Ni4 O8 Si1 Sn1 (space group F-43m) | PBEsol | VRH shear modulus G 53.89 GPa | VRH Young's modulus 148.0 GPa | maximum zone-centre phonon frequency ω_max of the modelled cell 727.7 cm-1 | maximum local spin moment 1.557 Bohr magnetons | ΔE_mix vs. Fd-3m Ni2SiO4 and Fd-3m Ni2SnO4 20.82 meV atom⁻¹ | VRH Poisson's ratio 0.373
Cr1 Ni9 W2 (space group P-3m1) | PBEsol | formation energy per atom 0.02 eV per atom